Simulation summary

Q: What does LDA give for ilmenite zinc tin trioxide?
A: The lowest zone-center optical phonon frequency (negative if imaginary) is 126.1 cm-1.

Q: What does r²SCAN give for BaMg2N2 (P-3m1) (under an applied pressure of 3 GPa)?
A: The lowest zone-center optical phonon frequency (negative if imaginary) is 85.70 cm-1, the isotropic average of the lattice thermal conductivity tensor at 300 K is 7.527 W m-1 K-1, the lattice contribution to the thermal conductivity normal to the c axis at 300 K is 8.840 W m-1 K-1, the lattice thermal conductivity in the c direction at 300 K is 4.899 W m-1 K-1 and the directionally averaged lattice thermal conductivity at 300 K without isotope scattering is 7.648 W m-1 K-1.

Q: What does LDA give for ε-indium(II) selenide?
A: The lowest zone-center optical phonon frequency (negative if imaginary) is 18.04 cm-1.

Q: What does r²SCAN give for lanthanum disilicide (LaSi2) (I41/amd) (at the lattice parameters of YSi2)?
A: The lowest zone-center optical phonon frequency (negative if imaginary) is 127.9 cm-1.

Task: estimate the SevenNet-l3i5 (machine-learned potential) result for Dy2AsO2 (I4/mmm).
Answer: lowest zone-center optical phonon frequency (negative if imaginary) 59.76 cm-1

Q: What does rev-vdW-DF2 give for GaSi2HS (P3m1)?
A: The lowest zone-center optical phonon frequency (negative if imaginary) is 83.32 cm-1.

Q: What does WC give for VPt (P4/mmm) (-1% biaxial strain in the (001) plane)?
A: The lowest zone-center optical phonon frequency (negative if imaginary) is 174.7 cm-1.

Q: What does r²SCAN give for strontium selenate (SrSeO4) (I41/amd)?
A: The lowest zone-center optical phonon frequency (negative if imaginary) is 64.47 cm-1, the isotropic average of the lattice thermal conductivity tensor at 300 K is 4.951 W m-1 K-1, the lattice contribution to the thermal conductivity normal to the c axis at 300 K is 3.734 W m-1 K-1, the lattice thermal conductivity in the c direction at 300 K is 7.384 W m-1 K-1 and the directionally averaged lattice thermal conductivity at 300 K without isotope scattering is 4.987 W m-1 K-1.

Q: What does WC give for SrZn2Al2 (P4/mmm)?
A: The lowest zone-center optical phonon frequency (negative if imaginary) is 136.0 cm-1.

Task: estimate the MACE-MPA-0 (machine-learned potential) result for Nb5Ga (P2/m) (uniaxial [100] strain of +0.75%).
Answer: lowest zone-center optical phonon frequency (negative if imaginary) 87.50 cm-1

Task: estimate the PBEsol result for Ca2Au2PBi (P3m1) (at 4 GPa).
Answer: lowest zone-center optical phonon frequency (negative if imaginary) 61.48 cm-1

Task: estimate the r²SCAN result for zircon-type scandium orthovanadate (I41/amd).
Answer: lowest zone-center optical phonon frequency (negative if imaginary) 104.1 cm-1, isotropic average of the lattice thermal conductivity tensor at 300 K 4.120 W m-1 K-1, lattice contribution to the thermal conductivity normal to the c axis at 300 K 4.236 W m-1 K-1, lattice thermal conductivity in the c direction at 300 K 3.888 W m-1 K-1 and directionally averaged lattice thermal conductivity at 300 K without isotope scattering 4.123 W m-1 K-1

Q: What does r²SCAN+rVV10 give for Ge3S5Se (Cm)?
A: The lowest zone-center optical phonon frequency (negative if imaginary) is 74.95 cm-1.

Task: estimate the r²SCAN result for Zn5STe4 (R3m) (+1.12% shear strain between [11-20] and [0001]).
Answer: lowest zone-center optical phonon frequency (negative if imaginary) 31.64 cm-1

Q: What does r²SCAN give for zinc-blende InSb (F-43m) (+2.4% uniaxial strain along [001])?
A: The lowest zone-center optical phonon frequency (negative if imaginary) is 171.2 cm-1, the isotropic average of the lattice thermal conductivity tensor at 300 K is 15.78 W m-1 K-1, the lattice contribution to the thermal conductivity normal to the c axis at 300 K is 15.63 W m-1 K-1, the lattice thermal conductivity in the c direction at 300 K is 16.08 W m-1 K-1 and the directionally averaged lattice thermal conductivity at 300 K without isotope scattering is 15.89 W m-1 K-1.
As measured, unstrained InSb (zincblende, F-43m) has a thermal conductivity of 18 W/(m K) (298 K).

Task: estimate the PBEsol result for ordered GeZr0.5Ti0.5O4 (Cmm2).
Answer: lowest zone-center optical phonon frequency (negative if imaginary) 42.57 cm-1